Calculated properties

1. α-cristobalite SiO2(101) with 4.9 single silanols per nm², surface O atom (bonded to H and Si, and to Sn of the adsorbate; 0.3 Å below the adsorbate-free surface's top heavy atom; one of 2 alike) beside intact adsorbed SnF4, coverage 0.61 per nm²: HSE06 ΔSCF on r2SCAN+rVV10 geometries (remark: its lab check passed, but had no case like this) core-level O 1s binding energy (from the vacuum level of the adsorbate-free surface, calibrated to one measured line) 539.73 eV, core-level O 1s binding-energy shift (relative to the substrate's own line) 1.78 eV
2. am-Al2O3 with a surface OH concentration of 7.2 per nm², O atom (in C2F3O2; bonded to C; accepting 2 H bonds from O) of reacted CF3COOH (split into C2F3O2 (on Al) and H (on O)), coverage = 0.90/nm2: HSE06 ΔSCF on r2SCAN+rVV10 geometries (remark: its lab check passed, but had no case like this; one small patch, and a learned potential made the glass; the surface is metastable, as it has a lower form; other products may be lower) core-level O 1s binding energy (from the vacuum level of the adsorbate-free surface, calibrated to one measured line) 537.78 eV, core-level O 1s binding-energy shift (relative to the substrate's own line) 1.79 eV
3. hydroxylated (-111) face of monoclinic-phase HfO2 bearing 2.3 terminal and 2.3 bridging OH groups per square nanometer, O atom (in C2H7HfNO; bonded to H and Hf) of the adsorbed product of the step (O)2Hf(NMe2)2* + H2O → (O)2Hf(NMe2)(OH)* + HNMe2 (earlier: Hf(NMe2)4 binds at O-H and loses NMe2 as HNMe2, then the grafted group loses NMe2 as HNMe2 to another O-H), coverage = 0.76/nm2: r2SCAN ΔSCF on r2SCAN+rVV10 geometries (remark: its lab check passed, but had no case like this; the product may have lower forms) core-level O 1s binding energy (from the vacuum level of the adsorbate-free surface, calibrated to one measured line) 536.63 eV, core-level O 1s binding-energy shift (relative to the substrate's own line) 1.43 eV, initial-state part of the O 1s shift (relative to the substrate's own line) -0.02 eV, final-state (screening) part of the O 1s shift (relative to the substrate's own line) 1.45 eV
4. clean amorphous InGaZnO4, O atom (bonded to H and C, and to Zn of the surface; donating an H bond to O) of intact adsorbed MeOH, coverage = 0.86/nm2: HSE06 ΔSCF on r2SCAN+rVV10 geometries (remark: its lab check passed, but had no case like this; one small patch, and a learned potential made the glass) core-level O 1s binding energy (from the vacuum level of the adsorbate-free surface, calibrated to one measured line) 539.14 eV, core-level O 1s binding-energy shift (relative to the substrate's own line) 3.09 eV